[r²SCAN on HSE06 geometries] wurtzite aluminum nitride, carbon–magnesium complex (C_N–Mg_Al), charge 0, spin 1, about Cs symmetry, nucleus: Al with 3 N at 1.85 to 1.88 Å and 1 C at 2.01 Å, 2.01 Å from the atom with the most spin, mean of 2 alike (remark: the ground state is unsure): quadrupole coupling constant CQ(²⁷Al) = 8.29 MHz, Voronoi spin population of the atom = 0.052 electrons
[DD-PBE0 on HSE06 geometries] alpha-Al2O3 in R-3c, Cr on Al's site, charge -2, spin 5/2, about C3 symmetry, nucleus: Al with 6 O at 1.80 to 2.10 Å, 2.87 Å from the atom with the most spin, mean of 3 alike (remark: the sign means little, as η is near 1): quadrupole coupling constant CQ(²⁷Al) = -3.41 MHz